r2SCAN+rVV10 gives the (110) surface of Cs1 Li1 O4 Se1 (No. 216) (8.6-Å-thick slab) a γ_surf of 0.42 J/m^2.

PBEsol gives the (100) surface of BaCu2GaS4 (I-42m) (9.5 Å film) (remark: doubtful: the cell's symmetry or starting geometry may have kept it from a lower structure) a γ_surf of 0.38 J/m^2.

vdW-DF3-opt2 gives the (110) surface of Hf1 Ir2 Zn1 (No. 225) (11.0-Å-thick slab) (remark: doubtful: it includes the strain energy of another functional's geometry) a γ_surf of 2.33 J/m^2.

WC gives the (001) surface of Cu1 Fe1 Pd3 (No. 63) (7.7-Å-thick slab) (remark: doubtful: it includes the strain energy of another functional's geometry) a γ_surf of 1.98 J/m^2.

rev-vdW-DF2 gives the (10-11) surface of Au2 In1 Mg4 (No. 166) (11.9-Å-thick slab) (remark: doubtful: it includes the strain energy of another functional's geometry) a γ_surf of 0.87 J/m^2.

MACE-MPA-0 (machine-learned potential) gives the (11-20) surface of La2 Pd1 Pt3 Sn2 (No. 156) (11.5-Å-thick slab) a γ_surf of 0.94 J/m^2.

r2SCAN+SOC predicts that the (100) surface of Al2 Au1 La1 Pt1 (No. 129) (8.7-Å-thick slab) (remark: doubtful: it includes the strain energy of another functional's geometry) has a γ_surf of 1.29 J/m^2.

PET-OMat-S (machine-learned potential) predicts that the (110) surface of Y5CuIn4 (P4/mmm) (7.4 Å film) has a γ_surf of 0.87 J/m^2.

r²SCAN predicts that the (110) surface of Nb1 Sn1 Ti2 (No. 63) (10.4-Å-thick slab) has a γ_surf of 1.60 J/m^2.

PBEsol gives the (10-10) surface of Ca6 Ge1 Pd2 (No. 189) (13.4-Å-thick slab) a γ_surf of 0.60 J/m^2.

PBEsol predicts that the (100) surface of ordered Rb0.8K0.2F (No. 87) (8.8-Å-thick slab) has a γ_surf of 0.25 J/m^2.

HSE06 predicts that the (010) surface of Pd1 Se1 Te1 (No. 11) (9.8-Å-thick slab) (remark: doubtful: it includes the strain energy of another functional's geometry) has a γ_surf of 0.57 J/m^2.

r²SCAN gives the (001) surface of Sc3Se (Cmcm) (12.7 Å film) a γ_surf of 1.50 J/m^2.

optPBE-vdW gives the (11-20) surface of Hf3N (P6322) (11.0 Å film) (remark: doubtful: it includes the strain energy of another functional's geometry) a γ_surf of 2.62 J/m^2.

MACE-MPA-0 (machine-learned potential) predicts that the (100) surface of Mn5Ge (Cmmm) (3.7 Å film) has a γ_surf of 2.15 J/m^2.

PET-OMat-S (machine-learned potential) gives the (100) surface of CsLiCdTe2 (I-4m2) (11.5 Å film) a γ_surf of 0.31 J/m^2.

HSEsol predicts that the (110) surface of ordered Mg0.5Hg0.5S (No. 26) (10.6-Å-thick slab) (remark: doubtful: it includes the strain energy of another functional's geometry) has a γ_surf of 0.40 J/m^2.

PBEsol predicts that the (110) surface of H6 K1 Rh1 Sr1 (No. 216) (10.8-Å-thick slab) has a γ_surf of 0.41 J/m^2.

HSE06 gives the (001) surface of Zr5Se4 (I4/m) (7.2 Å film) (remark: doubtful: it includes the strain energy of another functional's geometry) a γ_surf of 1.28 J/m^2.

r²SCAN predicts that the (11-20) surface of ordered LaP0.5As0.5 (No. 166) (4.3-Å-thick slab) has a γ_surf of 1.01 J/m^2.

r²SCAN predicts that the (110) surface of zinc-blende AlAs (No. 216) (6.0-Å-thick slab) has a γ_surf of 0.92 J/m^2.

TM predicts that the (010) surface of Pb1 S1 Se1 Sn1 (No. 11) (6.3-Å-thick slab) (remark: doubtful: it includes the strain energy of another functional's geometry) has a γ_surf of 0.45 J/m^2.

r²SCAN gives the (010) surface of Bi1 N1 Sr2 Zn1 (No. 11) (8.4-Å-thick slab) a γ_surf of 0.76 J/m^2.

LDA predicts that the (100) surface of Cu5 Ni2 Pt1 (No. 139) (3.6-Å-thick slab) (remark: doubtful: it includes the strain energy of another functional's geometry) has a γ_surf of 2.60 J/m^2.